Calculated properties

Mg5Rh6Bi in Cmmm, (010) surface, 6.6 Å film
functional: r²SCAN
mean NN distance: 2.662 Å
film thickness measured between the outermost atomic centers: 4.767 Å
shortest nearest-neighbor distance: 2.602 Å

Rh₄IrNb₅ in P4/mmm, (101) surface, 5.6 Å film
functional: r²SCAN
mean NN distance: 2.638 Å
film thickness measured between the outermost atomic centers: 4.846 Å
shortest nearest-neighbor distance: 2.580 Å

RhO2 in Pa-3, (001) surface, 14.4 Å film
functional: r²SCAN
mean NN distance: 1.950 Å
film thickness measured between the outermost atomic centers: 13.47 Å
shortest nearest-neighbor distance: 1.879 Å

Sn₂Co in I4/mcm, (100) surface, 12.6 Å film
functional: r²SCAN
mean NN distance: 2.589 Å
film thickness measured between the outermost atomic centers: 11.67 Å
shortest nearest-neighbor distance: 2.529 Å

AuNbHf in P4/nmm, (100) surface, 5.1 Å film
functional: r²SCAN
mean NN distance: 2.775 Å
film thickness measured between the outermost atomic centers: 3.451 Å
shortest nearest-neighbor distance: 2.736 Å

In2PAs in P-6m2, (11-20) surface, 5.8 Å film
functional: r²SCAN
mean NN distance: 2.571 Å
film thickness measured between the outermost atomic centers: 4.619 Å
shortest nearest-neighbor distance: 2.504 Å

AlCu₆Co in R-3m, (11-20) surface, 10.1 Å film
functional: GGA-PBEsol
mean NN distance: 2.429 Å
film thickness measured between the outermost atomic centers: 8.399 Å
shortest nearest-neighbor distance: 2.398 Å

GeSiCSn in Pmm2, (100) surface, 12.6 Å film
functional: r²SCAN
mean NN distance: 2.176 Å
film thickness measured between the outermost atomic centers: 12.00 Å
shortest nearest-neighbor distance: 1.864 Å

Ni₂Ge₃O₈ in C2/m, (100) surface, 14.1 Å film
functional: HSE
mean NN distance: 1.874 Å
film thickness measured between the outermost atomic centers: 12.69 Å
shortest nearest-neighbor distance: 1.840 Å

Ca2BiF in P21/c, (100) surface, 8.8 Å film
functional: HSE
mean NN distance: 2.504 Å
film thickness measured between the outermost atomic centers: 6.134 Å
shortest nearest-neighbor distance: 2.236 Å

LaRu2NiGa4 in R-3m, (10-10) surface, 3.6 Å film
functional: r²SCAN
mean NN distance: 2.385 Å
film thickness measured between the outermost atomic centers: 4.122 Å
shortest nearest-neighbor distance: 2.289 Å

KGeF₂Cl in P2₁/m, (010) surface, 11.7 Å film
functional: HSE
mean NN distance: 2.102 Å
film thickness measured between the outermost atomic centers: 11.68 Å
shortest nearest-neighbor distance: 1.810 Å